Formula; Space group; Case; Method; Remark; CBM effective mass [m0]
C5H13Cl3N2Zn; P21, No. 4; -; rVV10; -; 1.15
orthorhombic perovskite zinc metagermanate; -; -; r2SCAN; -; 0.25
nickel tungsten oxide; P2/c, No. 13; -; WC; -; 0.85
C2CdN2Se2; P21/c, No. 14; -; TASK; -; 1.24
YTaO4; P-4m2; at 5 GPa; r2SCAN; doubtful; 0.73
CsCaBi; P4/nmm, No. 129; under an applied pressure of 3 GPa; PBEsol; doubtful: two programs disagree under PBEsol; 0.17
LaCu2BiO2Se2; P4mm, No. 99; -; r2SCAN; -; 0.19
LiScSe2; P3m1, No. 156; -; HSEsol; -; 0.78
C10F8; P21/c, No. 14; [010] axis strained by +2.4%, remaining dimensions unchanged; r2SCAN+D3(BJ); doubtful; 8.94
RbKCdO2; I4mm, No. 107; biaxial ε_∥ = -3%, (001) plane; mBEEF; -; 0.76
post-aragonite strontium carbonate; -; -; PBEsol; doubtful; 2.31
CdZnSnO4; Pmma; -3% uniaxial strain along [001]; optB88-vdW; -; 0.16
MgPbP2; I-42d, No. 122; +2.4% axial strain in the [001] direction; GLLB-SC; -; 0.12
calcium squarate; I41/amd, No. 141; +0.8% axial strain in the [100] direction; LAK; -; 2.04
alpha-silver gallate; -; biaxial ε_∥ = +2.25%, (0001) plane; PBEsol; -; 0.32
YRhH6; R-3m, No. 166; -; r2SCAN; -; 0.54
Na2ZnBr4; Cmmm, No. 65; biaxial ε_∥ = +1%, (001) plane; GLLB-SC; -; 0.51
AgSc4AlSe8; P-42m, No. 111; -; HSE06; doubtful; 1.90
Sr4BiBr5; C2/m, No. 12; -; GLLB-SC; -; 0.49
monoclinic Cu2SiS3; Cc, No. 9; [100]–[010] shear strain: +1.8%; r2SCAN+D3(BJ)-ATM; -; 0.28
La2Ti2O7; P21; -; r2SCAN+D3(BJ); -; 1.51
Ag2CdSiSe4; I-42m, No. 121; -; HSE06; -; 0.14
NiAs-type magnesium telluride; P63/mmc, No. 194; -1% axial strain in the [1-100] direction; PBEsol; -; 0.28
Fr3Na2AgSbP; R3m; -; r2SCAN; -; 0.16
C12H8AgN5O3; C2, No. 5; -; HSE06+D3(BJ); doubtful; 2.38
Bi2O2S; Pnnm; -; PBEsol+D3; -; 0.18
Ga4TeSe3; Cm, No. 8; -; GLLB-SC; -; 0.18
Li2ZnGeSe4; I-42m, No. 121; -; HSE06; -; 0.21
C2N2Se3; Pnma, No. 62; -; LDA; -; 0.65
alpha-V2O5; Pmmn; -; rSCAN; -; 2.73
RbKGeF6; P312, No. 149; -; r2SCAN; -; 0.63
Ta4Os2NiPdSn4; I-4, No. 82; biaxial ε_∥ = -1.5%, (001) plane; r2SCAN; -; 0.62